With hybrid DFT (HSE06), we obtain for Mg2GeO4 (Fd-3m) an assured electron density-of-states effective mass (HSE06) of 0.35 m₀ and a smallest vertical energy difference, up to 5 eV, between the electron band and the next band near the conduction band edge in HSE06 of 1.53 eV. With hybrid DFT (HSE06), we obtain for LiBeSb (R3m) an assured electron density-of-states effective mass (HSE06) of 2.14 m₀, a smallest vertical energy difference, up to 5 eV, between the electron band and the next band near the conduction band edge in HSE06 of 0.26 eV and a HSE06 limited electron DOS mass of 2.14 m₀. Calculations on cubic ZnO2 with hybrid DFT (HSE06) yield an assured electron density-of-states effective mass (HSE06) of 9.66 m₀, a smallest vertical energy difference, up to 5 eV, between the electron band and the next band near the conduction band edge in HSE06 of 0.50 eV and a HSE06 limited electron DOS mass of 9.66 m₀. Calculations on BiHgSbS4 (C2/m, no. 12) with hybrid DFT (HSE06) yield an assured electron density-of-states effective mass (HSE06) of 0.42 m₀, a smallest vertical energy difference, up to 5 eV, between the electron band and the next band near the conduction band edge in HSE06 of 0.55 eV and an average in-plane electron effective mass (HSE06) of 0.43 m₀. Calculations on spinel MgGa2O4 (Fd-3m) with hybrid DFT (HSE06) yield an assured electron density-of-states effective mass (HSE06) of 0.31 m₀ and a smallest vertical energy difference, up to 5 eV, between the electron band and the next band near the conduction band edge in HSE06 of 2.88 eV. With hybrid DFT (HSE06), we obtain for BiTeCl (P63mc) an assured electron density-of-states effective mass (HSE06) of 0.35 m₀ and a smallest vertical energy difference, up to 5 eV, between the electron band and the next band near the conduction band edge in HSE06 of 0.11 eV. With hybrid DFT (HSE06), we obtain for PbLa2S4 (I-42d, no. 122) an assured electron density-of-states effective mass (HSE06) of 1.04 m₀, a smallest vertical energy difference, up to 5 eV, between the electron band and the next band near the conduction band edge in HSE06 of 0.54 eV and a HSE06 limited electron DOS mass of 1.04 m₀. With hybrid DFT (HSE06), we obtain for HgGeF6 (P-1, no. 2) an assured electron density-of-states effective mass (HSE06) of 0.46 m₀ and a smallest vertical energy difference, up to 5 eV, between the electron band and the next band near the conduction band edge in HSE06 of 1.82 eV.